First-principles data

BAs in F-43m (in uniaxial strain normal to (100), lateral lattice held) was studied in HSE06 on r2SCAN geometries (remark: on a coarse k-mesh that may miss the band edges), where its band gap at the r2SCAN maximum stress equals 0.00 eV.

InAs in F-43m (uniaxial tension along [111] superimposed on a constant hydrostatic pressure of 8 GPa, other stress components relaxed, stress and strain relative to the hydrostatic state) was studied in HSE06 on r2SCAN geometries (remark: on a coarse k-mesh that may miss the band edges), where its band gap at the r2SCAN maximum stress equals 0.00 eV.

KTaO3 in Pm-3m (cubic perovskite, [100] uniaxial-stress tensile loading, transverse and shear stresses relaxed) was studied in r2SCAN (remark: on a k-mesh that may miss the band edges; past the first instability in r2SCAN), where its calculated band-gap energy at 1% tensile elongation equals 2.59 eV, its calculated band-gap energy at 2.5% tensile elongation equals 2.54 eV, its calculated band-gap energy at 5% tensile elongation equals 2.45 eV, its calculated band-gap energy at 7.5% tensile elongation equals 2.35 eV, its calculated band-gap energy at 10% tensile elongation equals 2.24 eV and its calculated band-gap energy at 12.5% tensile elongation equals 2.13 eV.

Within r2SCAN, an ordered alloy with Al on 1 of 16 Ge sites in Ge in Fd-3m (electrically neutral F-43m cell of Ge15Al, tensile test along [111], fully relaxed apart from the imposed strain) (remark: on a coarse k-mesh that may miss the band edges) is found to have a band gap at the r2SCAN peak stress (highest occupied to lowest unoccupied level, zero if the solute adds carriers) of 0.00 eV.